compound & case & theory & remark & result \\
\hline
clean (0001) face of Al₂O₃ in the alpha phase & C atom (bonded to 3 H and B, and to Al of the surface) of intact adsorbed BMe3, coverage = 0.73/nm2 & r2SCAN ΔSCF on r2SCAN+rVV10 geometries & not checked against measurements & core-level C 1s binding-energy shift (relative to C bonded to 3 H and B in gaseous BMe3) -0.17 eV; initial-state part of the C 1s shift (relative to C bonded to 3 H and B in gaseous BMe3) 1.11 eV; final-state (screening) part of the C 1s shift (relative to C bonded to 3 H and B in gaseous BMe3) -1.28 eV \\
bare, unpassivated (001) surface of the C54 polymorph of TiSi₂ & C atom (bonded to 3 H and Si; one of 3 alike) of intact adsorbed SiMe3(OMe), coverage = 0.64/nm2 & PBEsol ΔSCF on r2SCAN+rVV10 geometries & not checked against measurements; the thin slab distorts; the surface is metastable, as it has a lower form; at best metastable, as a reacted form is lower; a bond of the surface opens; the hole is probably overscreened in this small cell & core-level C 1s binding-energy shift (relative to C bonded to 3 H and Si in gaseous SiMe3(OMe), after adding the adsorbate-free surface's work function) -1.13 eV \\
bare Ni(111) slab & C atom (in C5MoO5; bonded to O and Mo, and to 3 Ni of the surface; one of 3 alike) of reacted Mo(CO)6 (split into C5MoO5 (on Ni) and CO (on Ni)), coverage = 1.20/nm2 & PBEsol ΔSCF on r2SCAN+rVV10 geometries & not checked against measurements; other products may be lower & C 1s core-level shift (work function of the adsorbate-free surface added) with respect to C bound to O and Mo in gaseous molybdenum hexacarbonyl -2.69 eV \\
bare (110)-oriented surface of rutile-structured TiO₂ & C atom (in C2H6N; bonded to 3 H and N; one of 2 alike) of reacted Hf(NMe2)4 (split into C6H18HfN3 (on O and Ti) and C2H6N (on Ti)), coverage = 0.87/nm2 & r2SCAN ΔSCF on r2SCAN+rVV10 geometries & not checked against measurements; other products may be lower & carbon 1s core-electron binding-energy shift relative to C bonded to 3 H and N in gaseous Hf(NMe2)4, averaged over 8 such atoms 0.27 eV; initial-state term of the C 1s BE shift, ref. C bonded to 3 H and N in gaseous Hf(NMe2)4 (average of 8 such atoms) 1.58 eV; screening contribution to the C 1s CLS relative to gas-phase TDMAHf (C bonded to 3 H and N, averaged over 8 such atoms) -1.31 eV \\
bare Cu(111) & C atom (in C10H14CuO4; bonded to H and 2 C, and to Cu of the surface) of the adsorbed product of the step Cu(acac)2 → Cu(acac)* + acac*, coverage 1.14 per nm² & r2SCAN ΔSCF on r2SCAN+rVV10 geometries & not checked against measurements; the product may have lower forms & shift in C 1s core ionisation energy (binding energy plus adsorbate-free surface work function) relative to carbon attached to 4 H in CH₄ gas -2.13 eV; C 1s binding-energy shift excluding final-state relaxation, with the pre-adsorption surface work function added (reference: C bonded to 4 H in gas-phase CH₄) 1.58 eV; final-state (FS) term of the C 1s CLS (ref. C bound to 4 H in CH₄ gas, adsorbate-free surface WF added) -3.71 eV \\
(101)-oriented α-cristobalite SiO₂ with a single-silanol surface concentration of 4.9 × 10¹⁴ cm⁻² & C atom (in C4H13N2Zr; bonded to 3 H and N; C-N 1.45 Å; one of 3 alike) of the adsorbed product of the step O-Zr(NMe2)3* → O-ZrH(NMe2)2* + MeN=CH2 (earlier: Zr(NMe2)4 binds at O-H and loses NMe2 as HNMe2), coverage = 0.61/nm2 & PBEsol ΔSCF on r2SCAN+rVV10 geometries & not checked against measurements; the product may have lower forms & C 1s chemical shift relative to C bonded to 3 H and N in gaseous tetrakis(dimethylamido)zirconium, averaged over 8 such atoms 0.01 eV \\
clean monoclinic HfO₂(001) surface & C atom (in C5H7O2; bonded to 3 H and C; one of 2 alike) of reacted acetylacetone (enol) (split into C5H7O2 (on Hf) and H (on O)), coverage = 0.95/nm2 & HSE06 ΔSCF on r2SCAN+rVV10 geometries & not checked against measurements; the surface is metastable, as it has a lower form; other products may be lower & ΔBE(C 1s) relative to the C bonded to 3 H and C in gaseous acacH, average of 2 such atoms -0.08 eV \\
bare Ru(0001) slab & C atom (bonded to H, 2 C and Co; C-C 1.42 to 1.43 Å, C-Co 2.09 Å; one of 5 alike) of intact adsorbed CoCp2, coverage = 0.99/nm2 & PBEsol ΔSCF on r2SCAN+rVV10 geometries & not checked against measurements; may be in another magnetic state; a charge-transfer final state, so the main line may lie higher & shift in C 1s core ionisation energy (binding energy plus adsorbate-free surface work function) relative to carbon attached to 4 H in CH₄ gas -1.01 eV \\